tetragonal Cs2HgSnTe4 [#121] by DFT (LDA) → calculated minimum vertical band gap 0.917 eV
hexagonal RbZnP [#187], constrained to the KZnP lattice by DFT-HSE06 → calculated minimum vertical band gap 1.859 eV
Lu2BiSbO6 [R3], +0.5% biaxial strain in the (0001) plane by DFT-HSE06 → calculated minimum vertical band gap 4.230 eV
zincblende BeS [#216], under uniaxial strain of -2% in the [001] direction by M06-SX → calculated minimum vertical band gap 7.132 eV, strain energy Es 2.306 meV/atom, applied uniaxial stress (σ > 0 for tension) -2.496 GPa
Rb2HfF6 [P-3m1] by DFT-r2SCAN → calculated minimum vertical band gap 8.199 eV
ZrS3 [P21/m], +2% uniaxial strain along [100], other dimensions held by HSE06+D3 → calculated minimum vertical band gap 2.012 eV, strain energy Es 2.378 meV/atom, applied uniaxial stress (σ > 0 for tension) 1.889 GPa; vs experimental value: unstrained ZrS3 (ZrSe3 type, P21/m): smallest direct gap 2.57 eV (single crystal, E perpendicular to b, optical absorption)
monoclinic Cs3RbAuI2Cl [#6] by DFT-HSE06 → calculated minimum vertical band gap 4.080 eV
Mg3Hf2TiIr3Ga3 [Imm2] by DFT (LDA) → calculated minimum vertical band gap 1.061 eV
monoclinic Cu2InAlO4 [#10] by DFT-HSE06 → calculated minimum vertical band gap 2.661 eV
HfV2O4 [I41/amd] by HSE03 → calculated minimum vertical band gap 3.187 eV, largest atomic spin magnetic moment 2.241 Bohr magnetons
cubic PbSe2 [#205], ε_biax = +2.4% in the (111) plane by TASK → calculated minimum vertical band gap 1.263 eV
rhombohedral AgTaCl6 [#148], (0001) plane strained biaxially by +1.5%, remaining dimensions unchanged by DFT-HSE06 → calculated minimum vertical band gap 3.407 eV